Calculated properties

bare (0001) surface of α-Al2O3, band of the Al-F stretch of F bonded to Al (one mode per cell) at the reacting site after the step MoF6 → MoF5* + F*, 1.4 nm² cell / DFT (PBEsol) (remark: the product may have lower forms) / mean length of the stretching bonds: 1.673 Å
amorphous oxide of Ga and Zn in the atomic ratio 1:2, Ga atom (bonded to 4 O at 1.81 to 1.87 Å), defect-free, quenched sample 3 / HSE06 on r²SCAN geometries (remark: such values missed their lab check; a learned potential made the glass) / quadrupole coupling C_Q of ⁷¹Ga: -15.2 MHz
diffusion of Al along the (11-22)[1-100] symmetric tilt GB in hcp Ru / RPBE (remark: the same calculation in r2SCAN missed its lab check) / energy of the substitutional Al above the most stable state of Al there: 0.00 eV / energy of the pair of substitutional Al and a vacancy on Ru sites above the most stable state of Al there: 2.01 eV
beryllium-doped tetragonal ZrO2 (space group P42/nmc) with Be on 3.12% of its cation sites and compensating vacancies on 1.56% of its O sites, clamped to the polar phase's (111) plane at +2% biaxial strain, in its own lowest orientation, one quasi-random Zr31BeO63 cell / HSE06 on r²SCAN+rVV10 geometries (remark: the same calculation in r2SCAN+rVV10 missed its lab check; the tetragonal cell is distorted, and is tetragonal only on average) / energy relative to the polar Pca21 film: -9.4 meV per formula unit